Computed values

Task: estimate the DFT-r2SCAN result for an O atom (bonded to 2 In and 1 Zn; 3.89 Å from the defect) at an O vacancy holding two H (charge +2; as one H on metal and a hydroxyl; the missing O was bonded to 2 Ga and 1 Zn; nearest metals Ga at 1.8 Å, Zn at 2.0 Å, Ga at 2.7 Å, Zn at 3.1 Å and Zn at 3.6 Å) in amorphous InGaZnO4 with a low mass density of 5.24 g cm⁻³ (remark: not checked against measurements; a learned potential made the glass; without the cell's charged background, about 0.2 eV higher per unit of positive charge; with the core hole its sign may differ).
Answer: initial-state O 1s core-level shift (CLS) from the mean O binding energy in the defect-free film -0.73 eV and initial-state O 1s core-level shift (CLS) from the same atom's binding energy in the pristine structure 0.31 eV